DFT results

the gas-phase protolysis MoF6 + PH3 → Mo(PH2)F5 + HF / r2SCAN-D4//ωB97X-D3(BJ) (remark: the same calculation in ωB97M-V missed its lab check on activation energies) / singlet TS enthalpy relative to isolated reactants (T = 298 K): 120.7 kJ mol⁻¹
gas-phase insertion pathway from SiH(CH$_{3}$)$_{3}$ + SiHCl to CH$_{3}$SiH(CH$_{3}$)SiHClCH$_{3}$ / PW6B95-D3(BJ)//ωB97X-D3(BJ) (remark: the same calculation in ωB97M-V missed its lab check on activation energies) / singlet TS enthalpy relative to isolated reactants (T = 298 K): 55.9 kJ mol⁻¹